DFT results

When InAl3AsP3 in Cm is calculated with GGA-PBEsol (remark: doubtful), the average electron effective mass is 0.33 m_e.
We ran PET-MAD-S 1.6 (machine-learned potential) on PdAuAg2 in Pmm2 and found that its VRH shear modulus G is 34.44 GPa, its VRH-averaged elastic modulus E is 94.05 GPa, its VRH Poisson's ratio is 0.365, its polycrystalline P-wave velocity is 3.560 km s⁻¹, its polycrystalline shear wave velocity is 1.640 km s⁻¹ and its Debye temperature ΘD from the average sound velocity is 214.7 K.